Simulation summary

Task: estimate the r²SCAN result for the complex formed by aluminum-site lithium and aluminum-site gallium (Li$_{\mathrm{Al}}$–Ga$_{\mathrm{Al}}$) in wurtzite aluminium nitride (P6$_{3}$mc, #186) (charge -2, atom: Li with 4 N at 2.01 to 2.06 Å, part of the defect).
Answer: Bader charge of Li (ground state) 0.83 e